Relaxed structures from a DFT study of interstitial H in amorphous SnO2

They can include metastable forms and reference structures, such as a clean host or a free molecule. Learned potentials proposed many of the starting structures, and made any amorphous part.

A periodic cell (1 H, 104 O and 52 Sn atoms, charge +1), relaxed in r2SCAN:
157
Lattice="12.7492 0 0 0 12.7492 0 0 0 12.7492" pbc="T T T"
O 9.738 5.925 0.13
O 1.817 7.775 0.164
Sn 1.112 1.316 0.434
Sn 4.079 3.985 0.398
O 5.838 7.604 0.44
O 6.609 0.969 0.498
Sn 8.808 7.721 0.531
Sn 10.185 2.053 0.589
O 5.979 4.665 0.572
O 3.162 2.227 0.731
O 0.043 5.981 0.72
Sn 12.245 10.035 0.793
O 8.521 3.286 0.892
O 1.595 10.351 0.916
O 11.86 0.908 1.216
O 6.366 11.328 1.207
O 0.651 3.12 1.359
Sn 1.926 6.2 1.519
O 7.825 9.219 1.538
O 3.809 9.302 1.537
Sn 5.82 9.349 1.633
O 9.297 0.661 1.756
O 3.825 5.521 1.782
O 7.846 6.346 1.816
O 10.646 10.841 1.803
O 10.162 8.209 1.886
O 1.994 0.389 1.971
Sn 9.238 4.888 2.016
Sn 5.828 6.077 1.988
O 10.731 3.416 2.122
Sn 7.326 0.082 2.224
Sn 3.891 1.326 2.346
O 5.226 2.786 2.408
O 0.096 9.229 2.601
Sn 2.185 9.499 2.748
Sn 10.898 12.569 2.73
Sn 9.258 9.639 2.943
O 5.275 0.081 3.037
Sn 12.477 3.507 3.087
O 0.732 5.216 3.125
O 2.14 7.438 3.059
O 5.626 7.742 3.084
O 8.53 11.595 3.418
O 8.266 3.833 3.532
O 6.019 10.188 3.473
O 3.008 11.381 3.542
O 10.068 5.692 3.673
O 12.569 11.689 3.723
Sn 1.48 0.046 3.909
O 7.461 1.284 3.881
O 5.7 5.065 3.861
O 0.097 1.651 4.013
Sn 6.437 3.12 3.968
O 2.948 1.527 4.102
O 10.345 0.56 4.517
O 8.242 8.774 4.517
Sn 12.423 9.647 4.535
Sn 4.841 11.445 4.487
O 10.46 9.93 4.57
O 2.742 4.731 4.78
Sn 1.379 6.221 4.771
Sn 6.258 8.635 4.829
O 1.731 9.597 4.751
O 11.552 3.654 4.856
Sn 9.597 4.355 5.048
O 12.658 7.63 5.044
Sn 8.438 0.065 5.248
Sn 4.382 5.64 5.337
O 5.221 2.469 5.526
O 4.578 9.655 5.476
O 3.019 7.163 5.599
O 6.705 11.646 5.563
Sn 11.586 1.74 5.685
O 1.671 0.199 5.915
O 7.319 4.124 5.867
Sn 3.415 1.492 6.05
O 9.576 2.451 6.017
H 7.052 5.055 5.99
O 5.76 7.011 5.957
O 4.41 12.516 6.18
Sn 9.115 9.538 6.277
Sn 2.917 9.007 6.412
O 10.297 7.895 6.538
O 12.469 9.909 6.561
O 9.229 11.498 6.617
O 7.404 1.205 6.75
O 0.426 5.727 6.653
O 7.082 9.105 6.743
O 11.939 0.09 6.937
O 4.75 4.636 7.044
O 9.919 5.002 6.976
Sn 12.43 7.784 7.053
O 2.542 2.751 7.19
Sn 6.219 2.976 7.277
Sn 6.173 12.47 7.333
O 11.781 2.788 7.436
O 2.624 10.648 7.42
Sn 0.953 11.622 7.358
O 1.554 8.111 7.678
O 7.522 6.339 7.856
Sn 9.721 3.014 7.961
Sn 6.095 7.798 7.96
O 4.141 8.246 8.035
O 5.143 1.333 8.141
Sn 12.305 4.678 8.135
Sn 9.529 6.834 8.097
O 7.847 3.513 8.421
Sn 3.284 4.084 8.488
O 11.555 6.64 8.505
O 9.132 8.924 8.514
Sn 11.077 12.479 8.733
O 9.591 1.15 8.753
O 1.709 0.082 8.886
O 7.195 11.812 8.886
O 12.489 11.008 8.965
O 1.044 3.774 9.077
O 5.453 3.713 9.183
O 3.003 5.762 9.328
O 10.714 4.018 9.388
Sn 2.674 7.68 9.375
O 6.372 9.171 9.527
Sn 7.136 5.07 9.563
Sn 1.178 1.816 9.779
O 9.708 11.492 9.834
O 3.109 2.564 9.886
O 9.025 6.149 9.92
O 5.923 6.608 9.916
Sn 8.178 10.034 9.881
O 12.179 0.747 10.057
O 0.889 7.763 10.144
Sn 8.421 0.324 10.238
Sn 4.901 1.758 10.164
O 6.897 1.572 10.479
Sn 0.793 11.636 10.648
O 2.175 10.215 10.753
O 12.077 5.559 11.027
O 3.826 8.054 11.027
O 4.595 12.724 10.988
O 8.021 4.188 11.135
Sn 10.061 4.9 11.136
Sn 5.859 8.169 11.25
O 7.694 11.45 11.356
O 7.988 8.5 11.527
O 1.783 0.351 11.587
O 0.787 2.597 11.597
O 9.068 1.482 11.757
O 5.181 2.94 11.783
Sn 0.104 7.282 11.829
O 12.239 11.401 12.123
Sn 5.923 11.928 12.134
O 11.045 3.488 12.209
O 5.127 9.998 12.15
Sn 7.171 2.725 12.278
O 11.547 8.618 12.338
Sn 0.23 4.271 12.399
Sn 2.972 9.42 12.361
O 2.277 4.864 12.615

A periodic cell (1 H, 104 O and 52 Sn atoms, charge +1), relaxed in HSE06:
157
Lattice="12.7492 0 0 0 12.7492 0 0 0 12.7492" pbc="T T T"
O 9.697 5.91 0.132
O 1.869 7.742 0.159
Sn 4.082 3.971 0.412
O 6.639 0.94 0.474
Sn 1.109 1.332 0.453
O 5.803 7.612 0.451
Sn 8.75 7.696 0.539
Sn 10.184 2.058 0.594
O 5.939 4.69 0.581
O 0.073 5.983 0.728
O 3.165 2.227 0.757
Sn 12.255 10.051 0.796
O 8.511 3.276 0.879
O 1.594 10.314 0.915
O 11.853 0.924 1.23
O 6.389 11.31 1.196
O 0.63 3.122 1.373
Sn 1.939 6.186 1.53
O 3.804 9.33 1.544
O 7.798 9.188 1.568
Sn 5.806 9.344 1.644
O 9.301 0.667 1.76
O 3.808 5.494 1.815
O 7.813 6.32 1.81
O 10.139 8.23 1.825
O 10.66 10.851 1.812
O 1.973 0.411 1.993
Sn 9.206 4.871 2.015
Sn 5.796 6.078 2
O 10.726 3.44 2.102
Sn 7.324 0.073 2.205
Sn 3.878 1.323 2.364
O 5.226 2.763 2.418
O 0.094 9.27 2.616
Sn 2.174 9.497 2.748
Sn 10.894 12.576 2.731
Sn 9.262 9.631 2.924
O 5.243 0.05 3.004
O 2.116 7.441 3.049
Sn 12.457 3.516 3.093
O 0.738 5.202 3.148
O 5.617 7.737 3.093
O 8.52 11.582 3.391
O 8.251 3.8 3.53
O 5.976 10.181 3.476
O 2.975 11.391 3.564
O 10.001 5.687 3.668
O 12.552 11.713 3.748
Sn 1.459 0.06 3.927
O 7.432 1.255 3.86
O 5.684 5.053 3.867
O 0.088 1.674 4.044
Sn 6.426 3.11 3.965
O 2.94 1.528 4.111
O 10.321 0.564 4.512
O 8.223 8.793 4.497
Sn 12.428 9.652 4.548
O 10.465 9.882 4.548
Sn 4.814 11.445 4.485
O 1.734 9.583 4.744
O 11.503 3.652 4.831
O 2.747 4.751 4.809
Sn 1.389 6.227 4.775
Sn 6.244 8.642 4.829
Sn 9.567 4.358 5.047
O 12.672 7.633 5.054
Sn 8.413 0.029 5.208
Sn 4.388 5.644 5.348
O 5.235 2.453 5.525
O 4.572 9.664 5.489
O 6.671 11.651 5.546
O 3.027 7.175 5.586
Sn 11.548 1.753 5.682
O 1.675 0.199 5.926
O 7.314 4.122 5.857
Sn 3.419 1.491 6.041
O 9.57 2.477 6.029
H 7.037 5.043 5.982
O 5.757 7.019 5.955
Sn 9.109 9.517 6.242
O 4.412 12.528 6.181
Sn 2.91 9.009 6.41
O 9.196 11.463 6.546
O 0.425 5.723 6.649
O 10.299 7.91 6.56
O 12.485 9.906 6.566
O 7.416 1.193 6.716
O 7.088 9.091 6.73
O 11.931 0.121 6.958
O 4.776 4.616 7.031
O 9.875 5.022 6.961
Sn 12.443 7.778 7.051
O 2.598 2.745 7.201
Sn 6.234 2.969 7.266
Sn 6.183 12.483 7.31
O 11.766 2.827 7.408
O 2.599 10.644 7.411
Sn 0.951 11.641 7.375
O 1.564 8.098 7.678
O 7.523 6.361 7.876
Sn 9.725 3.054 7.957
Sn 6.103 7.807 7.956
O 4.15 8.236 8.027
Sn 12.338 4.672 8.139
Sn 9.534 6.834 8.098
O 5.189 1.337 8.15
O 7.844 3.529 8.405
Sn 3.343 4.058 8.492
O 11.562 6.63 8.481
O 9.118 8.92 8.52
O 9.609 1.192 8.768
Sn 11.11 12.544 8.77
O 1.697 0.091 8.912
O 7.203 11.814 8.852
O 12.494 11.057 8.984
O 1.055 3.744 9.07
O 5.461 3.71 9.181
O 3.017 5.741 9.277
O 10.727 4.049 9.377
Sn 2.702 7.648 9.358
O 6.379 9.16 9.527
Sn 7.146 5.076 9.563
Sn 1.206 1.823 9.819
Sn 8.162 10.061 9.83
O 9.707 11.523 9.792
O 3.138 2.552 9.888
O 9.036 6.134 9.911
O 5.94 6.604 9.93
O 12.196 0.796 10.083
Sn 8.434 0.328 10.22
Sn 4.928 1.756 10.171
O 0.941 7.716 10.154
O 6.922 1.573 10.457
Sn 0.807 11.646 10.669
O 2.167 10.23 10.794
O 3.841 8.075 10.998
O 4.639 12.731 10.993
O 8.03 4.175 11.119
Sn 10.069 4.907 11.141
O 12.078 5.569 11.067
Sn 5.866 8.165 11.255
O 7.693 11.445 11.312
O 1.771 0.375 11.604
O 0.81 2.618 11.623
O 7.959 8.479 11.55
O 9.07 1.465 11.763
O 5.211 2.92 11.802
Sn 0.152 7.279 11.84
O 12.259 11.424 12.141
Sn 5.94 11.902 12.131
Sn 7.203 2.688 12.248
O 11.043 3.484 12.203
O 5.124 9.994 12.15
O 11.636 8.634 12.332
Sn 0.223 4.274 12.422
Sn 2.981 9.403 12.363
O 2.286 4.845 12.64

A periodic cell (1 H, 104 O and 52 Sn atoms, charge -1), relaxed in r2SCAN:
157
Lattice="12.7492 0 0 0 12.7492 0 0 0 12.7492" pbc="T T T"
O 1.811 7.809 0.185
O 6.576 0.973 0.442
Sn 1.086 1.349 0.402
O 5.877 7.645 0.443
Sn 10.229 1.837 0.451
Sn 4.169 3.989 0.495
Sn 8.921 7.836 0.547
O 6.089 4.691 0.639
O 3.162 2.257 0.723
O 0.079 6.027 0.725
O 11.93 0.599 0.79
O 8.569 3.118 0.839
Sn 12.217 10.09 0.8
O 1.583 10.401 0.891
O 6.273 11.369 1.186
O 0.489 3.1 1.357
O 9.22 0.368 1.475
Sn 1.945 6.195 1.544
O 3.814 9.345 1.519
O 7.86 9.323 1.505
Sn 5.836 9.388 1.624
Sn 9.088 4.839 1.729
O 3.894 5.61 1.754
O 7.918 6.456 1.879
O 10.715 10.938 1.897
O 1.957 0.461 1.978
Sn 5.888 6.138 2.012
O 10.16 8.272 2.018
Sn 7.316 0.094 2.185
Sn 3.863 1.357 2.354
O 10.773 2.179 2.429
O 5.189 2.844 2.404
O 10.853 5 2.435
O 0.114 9.271 2.593
Sn 10.938 0.072 2.676
Sn 2.188 9.546 2.736
O 5.277 0.145 3.046
Sn 12.156 3.611 3.004
Sn 9.263 9.775 2.967
O 0.815 5.131 3.129
O 2.156 7.469 3.055
O 5.662 7.805 3.084
O 8.299 3.962 3.38
O 5.978 10.235 3.46
O 2.987 11.443 3.516
O 8.42 11.615 3.454
O 12.568 11.767 3.705
O 7.515 1.343 3.812
O 5.721 5.118 3.837
Sn 1.438 0.149 3.926
Sn 6.482 3.171 3.964
O 2.944 1.562 4.11
O 0.114 1.76 4.128
O 8.235 8.839 4.514
Sn 12.428 9.706 4.517
Sn 4.803 11.493 4.474
O 10.318 0.459 4.579
O 10.463 9.94 4.612
Sn 1.404 6.199 4.744
O 1.742 9.642 4.745
O 11.309 3.72 4.833
O 2.82 4.754 4.796
H 9.313 6.051 4.836
Sn 6.259 8.716 4.842
O 12.685 7.658 5.004
Sn 9.339 4.376 5.164
Sn 8.408 0.07 5.252
Sn 4.449 5.675 5.343
O 5.169 2.469 5.489
O 4.56 9.703 5.481
O 3.018 7.177 5.604
O 6.657 11.657 5.555
Sn 11.506 1.783 5.651
O 7.331 3.908 5.717
O 1.703 0.215 5.927
O 5.729 7.111 5.964
Sn 3.413 1.538 6.057
O 9.538 2.412 6.091
O 4.367 12.529 6.189
Sn 9.125 9.538 6.29
Sn 2.909 9.014 6.413
O 10.3 7.876 6.528
O 12.479 9.914 6.546
O 0.404 5.73 6.598
O 9.183 11.487 6.646
O 7.375 1.166 6.745
O 7.091 9.137 6.765
O 11.938 0.086 6.93
Sn 12.436 7.781 7.009
O 4.775 4.669 7.052
O 2.522 2.79 7.195
Sn 6.254 3.012 7.18
O 10.041 4.931 7.188
Sn 0.95 11.654 7.327
Sn 6.118 12.479 7.326
O 11.794 2.753 7.429
O 2.6 10.642 7.443
O 1.544 8.106 7.692
O 7.531 6.359 7.864
Sn 6.098 7.803 7.95
Sn 9.739 2.971 8.028
O 5.121 1.385 8.111
Sn 12.232 4.677 8.058
Sn 9.552 6.816 8.1
O 4.139 8.271 8.057
O 7.849 3.519 8.394
Sn 3.282 4.127 8.47
O 11.596 6.669 8.514
O 9.157 8.896 8.522
O 9.571 1.082 8.707
Sn 11.084 12.444 8.716
O 1.703 0.123 8.873
O 12.524 11.007 8.938
O 7.134 11.798 8.874
O 1.004 3.826 9.033
O 5.451 3.737 9.176
O 2.977 5.798 9.324
Sn 2.655 7.718 9.393
O 10.784 3.868 9.502
Sn 7.138 5.065 9.54
O 6.389 9.16 9.53
Sn 1.127 1.874 9.736
O 9.691 11.452 9.802
O 3.075 2.618 9.882
O 9.044 6.104 9.895
O 5.938 6.605 9.938
Sn 8.208 9.98 9.914
O 12.158 0.755 10.032
Sn 8.364 0.27 10.14
Sn 4.878 1.827 10.135
O 0.887 7.873 10.217
O 6.873 1.561 10.421
Sn 0.861 11.641 10.595
O 2.303 10.272 10.706
O 4.575 0.032 10.953
O 3.826 8.03 11.049
O 8.024 4.165 11.114
Sn 10.077 4.872 11.117
O 12.06 5.578 11.071
Sn 5.861 8.173 11.25
O 7.67 11.452 11.335
O 8.032 8.546 11.525
O 1.766 0.377 11.568
O 9.09 1.479 11.591
O 0.729 2.64 11.562
O 5.211 2.998 11.781
Sn 0.07 7.321 11.87
O 12.215 11.106 11.875
O 5.124 10.007 12.105
Sn 5.888 11.943 12.089
Sn 7.204 2.662 12.194
O 10.978 3.573 12.428
Sn 0.224 4.296 12.449
Sn 2.963 9.428 12.353
O 11.428 8.544 12.487
O 2.297 4.826 12.708
O 9.565 5.991 12.728

A periodic cell (1 H, 104 O and 52 Sn atoms, charge -1), relaxed in HSE06:
157
Lattice="12.7492 0 0 0 12.7492 0 0 0 12.7492" pbc="T T T"
O 1.878 7.769 0.179
O 6.608 0.942 0.42
Sn 1.082 1.365 0.424
O 5.885 7.654 0.443
Sn 10.228 1.84 0.461
Sn 4.166 3.987 0.488
O 6.041 4.725 0.641
Sn 8.784 7.798 0.558
O 0.113 6.03 0.732
O 11.93 0.633 0.809
O 3.173 2.266 0.757
O 8.563 3.122 0.822
Sn 12.23 10.113 0.797
O 1.583 10.361 0.891
O 6.279 11.357 1.178
O 0.478 3.112 1.373
O 9.226 0.382 1.495
O 7.815 9.306 1.533
O 3.804 9.356 1.522
Sn 1.956 6.178 1.562
Sn 5.81 9.387 1.635
Sn 9.07 4.826 1.732
O 3.874 5.577 1.794
O 7.884 6.425 1.9
O 10.125 8.303 1.898
O 10.729 10.956 1.901
O 1.946 0.489 2.001
Sn 5.849 6.13 2.034
Sn 7.312 0.083 2.168
Sn 3.859 1.37 2.38
O 10.78 2.181 2.431
O 5.21 2.823 2.42
O 10.849 4.985 2.378
O 0.11 9.313 2.609
Sn 10.938 0.084 2.684
Sn 2.174 9.539 2.735
Sn 9.273 9.768 2.931
O 5.242 0.116 3.022
Sn 12.142 3.624 3.01
O 2.133 7.472 3.048
O 5.646 7.801 3.086
O 0.81 5.131 3.155
O 8.296 3.946 3.378
O 8.404 11.592 3.425
O 5.927 10.226 3.463
O 2.955 11.446 3.54
O 12.552 11.791 3.73
O 7.489 1.313 3.792
Sn 1.42 0.162 3.944
O 5.709 5.107 3.85
Sn 6.486 3.159 3.962
O 2.931 1.568 4.122
O 0.097 1.766 4.159
O 8.216 8.848 4.477
Sn 12.435 9.707 4.532
Sn 4.774 11.493 4.479
O 10.29 0.474 4.576
O 10.469 9.88 4.574
O 1.744 9.625 4.739
O 11.28 3.72 4.815
O 2.821 4.771 4.828
H 9.309 6.035 4.803
Sn 1.409 6.202 4.756
Sn 6.245 8.722 4.834
O 12.696 7.659 5.019
Sn 8.384 0.026 5.21
Sn 9.327 4.375 5.172
Sn 4.454 5.676 5.356
O 5.182 2.445 5.486
O 4.556 9.71 5.498
O 6.623 11.66 5.537
O 3.024 7.186 5.592
Sn 11.475 1.795 5.654
O 7.331 3.892 5.699
O 1.706 0.217 5.938
O 5.724 7.117 5.958
Sn 3.419 1.537 6.05
O 9.536 2.445 6.106
Sn 9.12 9.511 6.239
O 4.37 12.54 6.199
Sn 2.901 9.016 6.408
O 10.294 7.884 6.547
O 0.397 5.727 6.599
O 12.484 9.907 6.552
O 9.152 11.443 6.564
O 7.397 1.15 6.703
O 7.105 9.117 6.739
O 11.929 0.109 6.959
O 4.816 4.642 7.037
Sn 12.444 7.776 7.01
O 2.584 2.789 7.209
Sn 6.273 2.998 7.159
O 10.002 4.952 7.182
Sn 6.133 12.493 7.305
O 11.773 2.789 7.41
O 2.571 10.637 7.431
Sn 0.947 11.677 7.351
O 1.554 8.093 7.684
O 7.525 6.374 7.884
Sn 6.109 7.815 7.939
Sn 9.737 3.006 8.03
O 4.15 8.257 8.044
O 5.178 1.399 8.118
Sn 12.257 4.673 8.068
Sn 9.551 6.816 8.108
O 7.835 3.532 8.379
Sn 3.362 4.096 8.477
O 11.598 6.66 8.495
O 9.143 8.88 8.539
O 9.586 1.12 8.729
O 7.143 11.805 8.843
Sn 11.115 12.505 8.764
O 1.689 0.135 8.902
O 1.003 3.794 9.032
O 12.529 11.055 8.964
O 5.447 3.744 9.194
O 2.992 5.768 9.271
Sn 2.686 7.674 9.364
O 10.78 3.911 9.49
Sn 7.139 5.069 9.542
O 6.394 9.154 9.519
Sn 1.154 1.885 9.78
O 9.687 11.47 9.764
O 3.106 2.603 9.883
O 9.043 6.095 9.893
Sn 8.204 9.982 9.892
O 5.953 6.604 9.955
Sn 8.369 0.264 10.12
O 12.17 0.816 10.057
Sn 4.907 1.825 10.142
O 0.947 7.814 10.215
O 6.896 1.558 10.399
Sn 0.873 11.659 10.623
O 2.287 10.291 10.754
O 4.617 0.036 10.952
O 3.837 8.052 11.012
O 8.031 4.144 11.093
Sn 10.075 4.886 11.124
O 12.051 5.591 11.116
Sn 5.858 8.177 11.243
O 7.663 11.441 11.296
O 7.997 8.55 11.531
O 1.759 0.41 11.583
O 9.085 1.444 11.609
O 0.761 2.667 11.595
O 5.243 2.968 11.804
Sn 0.139 7.314 11.878
O 12.231 11.194 11.918
O 5.116 10.002 12.104
Sn 5.9 11.921 12.086
Sn 7.238 2.62 12.165
O 10.973 3.561 12.408
Sn 2.969 9.41 12.354
Sn 0.208 4.3 12.474
O 11.568 8.585 12.457
O 2.307 4.817 12.724
O 9.495 5.981 12.726

A periodic cell (104 O and 52 Sn atoms), relaxed in r2SCAN:
156
Lattice="12.7492 0 0 0 12.7492 0 0 0 12.7492" pbc="T T T"
O 1.813 7.781 0.176
Sn 1.095 1.328 0.415
O 5.89 7.626 0.443
O 6.593 0.985 0.471
Sn 10.236 1.851 0.476
Sn 4.181 3.958 0.52
Sn 8.954 7.868 0.523
O 3.168 2.222 0.729
O 6.121 4.641 0.666
O 0.08 6.005 0.727
O 11.933 0.597 0.809
Sn 12.22 10.063 0.813
O 8.581 3.144 0.906
O 1.593 10.371 0.897
O 6.251 11.38 1.221
O 0.488 3.081 1.361
O 9.234 0.37 1.489
Sn 1.958 6.174 1.536
O 3.823 9.306 1.529
O 7.873 9.342 1.49
Sn 5.847 9.377 1.624
Sn 9.158 4.889 1.712
O 3.92 5.603 1.74
O 7.944 6.465 1.842
O 10.717 10.923 1.9
O 1.965 0.423 1.979
Sn 5.916 6.127 1.999
O 10.165 8.271 2.027
Sn 7.33 0.103 2.203
Sn 3.87 1.311 2.356
O 10.777 2.187 2.449
O 5.166 2.831 2.407
O 10.873 5.026 2.534
O 0.12 9.243 2.598
Sn 10.953 0.052 2.668
Sn 2.198 9.521 2.74
Sn 12.177 3.591 3.015
Sn 9.259 9.774 2.975
O 5.318 0.166 3.102
O 0.833 5.095 3.138
O 2.161 7.439 3.054
O 5.69 7.786 3.081
O 8.332 4.126 3.449
O 5.987 10.216 3.466
O 3.017 11.424 3.516
O 8.415 11.625 3.474
O 12.584 11.745 3.705
O 7.574 1.407 3.811
O 5.736 5.1 3.842
Sn 1.461 0.106 3.932
Sn 6.44 3.16 3.967
O 2.955 1.525 4.115
O 0.149 1.749 4.14
O 8.242 8.824 4.518
Sn 12.428 9.679 4.518
Sn 4.825 11.476 4.491
O 10.354 0.419 4.57
O 10.466 9.939 4.616
Sn 1.428 6.175 4.737
O 1.745 9.627 4.744
O 11.282 3.64 4.844
O 2.845 4.728 4.792
Sn 6.263 8.698 4.841
O 12.695 7.623 4.999
Sn 9.323 4.046 5.178
Sn 8.431 0.072 5.277
Sn 4.461 5.654 5.359
O 5.167 2.45 5.502
O 4.566 9.683 5.488
O 3.029 7.154 5.601
O 6.675 11.651 5.568
Sn 11.577 1.682 5.675
O 7.345 3.828 5.719
O 1.693 0.191 5.94
O 5.735 7.093 5.962
Sn 3.411 1.51 6.065
O 9.564 2.214 6.138
O 4.373 12.506 6.208
Sn 9.127 9.535 6.296
Sn 2.912 8.986 6.412
O 10.287 7.844 6.489
O 12.476 9.879 6.548
O 0.434 5.681 6.587
O 9.2 11.485 6.664
O 7.361 1.146 6.765
O 7.087 9.125 6.764
O 11.954 0.058 6.963
O 9.845 4.914 6.954
Sn 12.433 7.74 6.994
O 4.811 4.641 7.063
O 2.548 2.773 7.212
Sn 6.247 2.965 7.208
Sn 0.961 11.61 7.344
Sn 6.123 12.445 7.348
O 11.782 2.776 7.405
O 2.612 10.606 7.452
O 1.535 8.074 7.685
O 7.495 6.334 7.858
Sn 9.746 2.938 8.038
Sn 9.51 6.781 8.032
Sn 6.087 7.795 7.95
O 5.131 1.351 8.144
Sn 12.347 4.634 8.087
O 4.13 8.243 8.059
O 7.858 3.49 8.403
O 11.553 6.564 8.435
Sn 3.326 4.091 8.5
O 9.156 8.882 8.494
Sn 11.089 12.411 8.748
O 9.592 1.073 8.76
O 1.723 0.063 8.889
O 12.523 10.969 8.947
O 7.155 11.78 8.896
O 1.045 3.754 9.082
O 5.461 3.712 9.196
O 2.937 5.773 9.298
O 10.774 3.945 9.419
Sn 2.648 7.7 9.398
Sn 7.139 5.048 9.545
O 6.387 9.142 9.53
Sn 1.179 1.8 9.794
O 9.046 6.087 9.849
O 9.696 11.434 9.832
O 3.105 2.58 9.91
Sn 8.205 9.974 9.895
O 12.174 0.728 10.041
O 5.936 6.58 9.952
Sn 8.379 0.263 10.191
Sn 4.903 1.793 10.169
O 0.862 7.834 10.198
O 6.892 1.557 10.461
Sn 0.868 11.593 10.605
O 2.304 10.224 10.713
O 4.581 0.006 10.988
O 3.832 8.008 11.049
O 8.048 4.17 11.128
Sn 10.093 4.891 11.097
O 12.084 5.555 11.052
Sn 5.869 8.153 11.252
O 7.681 11.436 11.359
O 8.047 8.537 11.507
O 1.763 0.362 11.559
O 9.1 1.5 11.623
O 0.718 2.61 11.583
O 5.219 2.993 11.797
Sn 0.069 7.304 11.872
O 12.224 11.095 11.899
O 5.144 9.982 12.127
Sn 5.904 11.926 12.114
Sn 7.211 2.692 12.242
O 10.972 3.589 12.428
Sn 0.237 4.279 12.45
Sn 2.978 9.399 12.364
O 11.421 8.527 12.487
O 2.305 4.794 12.722
O 9.625 6.019 12.714

A periodic cell (1 H, 104 O and 52 Sn atoms, charge +1), relaxed in r2SCAN:
157
Lattice="12.7492 0 0 0 12.7492 0 0 0 12.7492" pbc="T T T"
O 9.717 5.937 0.09
O 1.807 7.781 0.165
Sn 4.048 4.011 0.335
Sn 1.114 1.329 0.439
O 5.842 7.612 0.417
O 6.599 0.947 0.495
O 5.936 4.706 0.503
Sn 8.782 7.713 0.519
Sn 10.179 2.063 0.583
O 3.156 2.265 0.749
O 0.025 5.986 0.731
O 8.529 3.306 0.842
Sn 12.269 10.063 0.777
O 1.614 10.365 0.904
O 11.848 0.919 1.226
O 6.372 11.316 1.195
O 0.636 3.132 1.364
Sn 1.909 6.2 1.519
O 7.823 9.216 1.524
O 3.811 9.289 1.528
Sn 5.819 9.349 1.627
O 9.282 0.68 1.76
O 3.799 5.512 1.763
O 7.819 6.333 1.78
O 10.65 10.83 1.782
O 10.145 8.174 1.876
O 2.007 0.405 1.964
O 10.753 3.492 2.048
Sn 9.223 4.897 2.026
Sn 5.801 6.068 1.972
Sn 7.314 0.073 2.235
Sn 3.908 1.378 2.359
O 5.29 2.785 2.417
O 0.108 9.239 2.583
Sn 2.194 9.506 2.741
Sn 10.871 12.559 2.721
Sn 9.264 9.622 2.925
O 5.253 0.066 3.01
Sn 12.449 3.521 3.098
O 0.731 5.215 3.141
O 2.148 7.44 3.055
O 5.629 7.747 3.068
O 8.292 3.703 3.416
O 8.549 11.574 3.4
O 6.011 10.197 3.464
O 2.995 11.377 3.54
O 9.916 5.696 3.748
O 12.566 11.695 3.71
O 5.703 5.085 3.826
Sn 1.474 0.061 3.894
O 7.438 1.233 3.907
O 0.104 1.676 4.025
Sn 6.468 3.131 4.008
O 2.942 1.531 4.103
O 10.344 0.541 4.513
O 8.236 8.769 4.51
Sn 12.431 9.651 4.52
Sn 4.831 11.457 4.482
O 10.465 9.902 4.553
O 1.734 9.591 4.744
O 11.431 3.632 4.815
O 2.777 4.734 4.782
Sn 1.416 6.223 4.768
Sn 6.25 8.65 4.813
O 12.677 7.629 5.024
Sn 9.416 4.29 5.062
Sn 8.44 0.048 5.257
Sn 4.431 5.627 5.334
O 5.178 2.435 5.507
O 4.575 9.662 5.474
O 3.047 7.16 5.607
O 6.694 11.627 5.563
Sn 11.569 1.747 5.676
O 7.335 4.006 5.755
O 1.664 0.203 5.906
O 5.747 7.052 5.98
Sn 3.405 1.493 6.055
O 9.581 2.379 6.067
O 4.394 12.505 6.188
Sn 9.125 9.523 6.254
Sn 2.907 9.014 6.4
O 10.313 7.887 6.529
O 12.466 9.908 6.548
O 0.444 5.723 6.636
O 9.237 11.47 6.612
O 7.086 9.115 6.741
O 7.414 1.161 6.76
H 7.335 5.878 6.831
O 11.935 0.097 6.942
O 4.793 4.621 7.039
O 9.886 4.99 6.977
Sn 12.447 7.781 7.025
O 2.527 2.756 7.195
Sn 6.275 2.975 7.177
Sn 0.945 11.634 7.347
Sn 6.157 12.461 7.331
O 11.803 2.801 7.428
O 2.608 10.652 7.412
O 7.513 6.307 7.696
O 1.551 8.111 7.676
Sn 9.736 3.015 7.974
Sn 6.046 7.878 7.956
O 4.11 8.308 8.05
O 5.158 1.359 8.118
Sn 12.339 4.668 8.118
Sn 9.597 6.8 8.08
O 7.846 3.532 8.396
Sn 3.309 4.082 8.473
O 11.592 6.63 8.495
O 9.095 8.854 8.514
Sn 11.09 12.489 8.744
O 9.605 1.156 8.78
O 1.718 0.087 8.887
O 7.204 11.805 8.876
O 12.499 11.015 8.965
O 1.068 3.801 9.099
O 5.449 3.718 9.196
O 3.1 5.785 9.287
O 10.729 4.036 9.381
Sn 2.662 7.681 9.375
O 6.346 9.222 9.522
Sn 7.072 4.984 9.593
Sn 1.195 1.829 9.786
O 8.942 6.093 9.831
O 6.019 6.67 9.79
O 9.712 11.475 9.817
O 3.124 2.571 9.882
Sn 8.184 10.03 9.866
O 12.195 0.764 10.057
Sn 4.914 1.749 10.138
O 0.883 7.707 10.142
Sn 8.42 0.309 10.233
O 6.908 1.574 10.463
Sn 0.825 11.649 10.636
O 2.169 10.185 10.739
O 4.614 12.707 10.947
O 12.038 5.578 11.042
O 3.836 8.025 11.024
O 8.009 4.168 11.141
Sn 10.034 4.898 11.12
Sn 5.86 8.188 11.234
O 7.694 11.437 11.348
O 7.98 8.493 11.498
O 1.803 0.368 11.586
O 0.799 2.61 11.603
O 9.057 1.452 11.764
O 5.179 2.905 11.781
Sn 0.09 7.286 11.841
O 5.112 10.002 12.133
O 12.265 11.433 12.112
Sn 5.922 11.926 12.127
O 11.033 3.464 12.154
Sn 7.167 2.69 12.283
O 11.558 8.65 12.327
Sn 0.193 4.272 12.404
Sn 2.976 9.411 12.356
O 2.245 4.889 12.581
